Simulation summary

1. amorphous InGaZnO4 (cooled at 270 K/ps), O atom (bonded to 4 In; 2.48 Å from the defect) at interstitial H (charge -1; as H on metal; nearest metals In at 1.8 Å, In at 1.9 Å, In at 2.6 Å, Zn at 3.2 Å and In at 3.6 Å): HSE06 on r²SCAN geometries (remark: such values missed their lab check; a learned potential made the glass; usually not the lowest form at this charge; the sign means little, as η is near 1) oxygen-17 quadrupolar coupling C_Q -2.68 MHz
2. amorphous In-Zn oxide (In:Zn = 1:1), O atom (bonded to 2 In and 1 Zn; 3.16 Å from the defect) at interstitial H (charge +1; as a hydroxyl; nearest metals Zn at 2.4 Å, In at 2.5 Å, Zn at 2.6 Å, In at 2.6 Å and In at 2.7 Å): r²SCAN (remark: such values missed their lab check; a learned potential made the glass; the sign means little, as η is near 1) oxygen-17 quadrupolar coupling C_Q -3.74 MHz, quadrupole asymmetry parameter η 0.94
3. amorphous indium gallium zinc oxide with an atomic ratio of In:Ga:Zn = 3:1:2, O atom (bonded to 3 In and 1 Zn at 2.07 to 2.36 Å), quenched sample no. 5, free of defects: r²SCAN with semicore states (remark: such values missed their lab check; a learned potential made the glass) oxygen-17 quadrupolar coupling C_Q -3.06 MHz
4. amorphous In-Ga-O with In:Ga = 1:2, O atom (neighbours Ga at 1.83 Å (which has 4 O), Ga at 1.89 Å (4 O), Ga at 1.97 Å (5 O); 2.29 Å from the defect) at an O vacancy holding one H (charge +1; as H on metal; the missing O was bonded to 4 Ga; nearest metals Ga at 1.8 Å, Ga at 2.0 Å, Ga at 2.2 Å, Ga at 2.2 Å and Ga at 3.3 Å): LAK on r²SCAN geometries (remark: such values missed their lab check; a learned potential made the glass) oxygen-17 quadrupolar coupling C_Q 5.14 MHz, quadrupole asymmetry parameter η 0.24
5. amorphous indium gallium zinc oxide with an atomic ratio of In:Ga:Zn = 2:1:1, O atom (of a hydroxyl; neighbours In at 2.13 Å (which has 5 O), In at 2.27 Å (6 O); H at 0.969 Å; 0.97 Å from the defect) at interstitial H (charge -1; as a hydroxyl; nearest metals In at 2.6 Å, In at 2.7 Å, Zn at 2.8 Å, Ga at 2.8 Å and Zn at 3.2 Å): LAK on r²SCAN geometries (remark: such values missed their lab check; a learned potential made the glass; it may ionize in a larger cell; metals trap two of the electrons, and in HSE06 such forms are almost never as stable as charge +1; the sign means little, as η is near 1) oxygen-17 quadrupolar coupling C_Q 6.95 MHz, quadrupole asymmetry parameter η 0.94
6. amorphous Ga-Zn-O with Ga:Zn = 1:5, O atom (bonded to 4 Zn at 1.95 to 2.03 Å), quenched sample no. 2, free of defects: LAK on r²SCAN geometries (remark: such values missed their lab check; a learned potential made the glass; the sign means little, as η is near 1) oxygen-17 quadrupolar coupling C_Q -2.14 MHz
7. amorphous indium gallium zinc oxide with an atomic ratio of In:Ga:Zn = 5:1:3, O atom (bonded to 1 In, 1 Ga and 1 Zn; 3.44 Å from the defect) at interstitial H (charge -1; as H on metal; nearest metals Zn at 1.7 Å, Zn at 1.8 Å, Zn at 1.9 Å, In at 3.3 Å and In at 3.3 Å): r²SCAN (remark: such values missed their lab check; a learned potential made the glass; usually not the lowest form at this charge) oxygen-17 quadrupolar coupling C_Q 4.73 MHz, quadrupole asymmetry parameter η 0.34
8. amorphous indium gallium zinc oxide with an atomic ratio of In:Ga:Zn = 4:2:3, O atom (bonded to 2 In and 1 Zn at 1.87 to 2.08 Å), quenched sample no. 2, free of defects: r²SCAN (remark: such values missed their lab check; a learned potential made the glass) oxygen-17 quadrupolar coupling C_Q 4.74 MHz, quadrupole asymmetry parameter η 0.37